Computed values

cesium rubidium plutonium iodide (CsRb2PuI8) [P2/m, monoclinic]
functional: r2SCAN+U
nearest neighbours (Pu–I): 3.02 Å
nearest neighbours (I–I): 3.23 Å
nearest neighbours (Rb–I): 3.68 Å
nearest neighbours (Cs–I): 4.04 Å

YPt4Al3 [R-3m]
functional: DFT (r2SCAN)
states at Fermi level with spin-orbit coupling: 0.23 per eV per atom
cohesive energy with spin-orbit coupling: 5.58 eV/atom

titanium palladium arsenide (TiPdAs) [Pnma, orthorhombic]
functional: DFT (r2SCAN)
resistivity times mean free path along worst axis: 56.9 ×10⁻¹⁶ Ω m²
spin polarisation of current: 21 %

intermetallic Eu2RhPdGa4 [Amm2, orthorhombic]
functional: DFT (r2SCAN)
site moments (Rh): -0.08 μB